DFT results

monoclinic MnAs₂PO₉ (C2/c)
functional: PBE+U
V/N: 13.9 Å^3/atom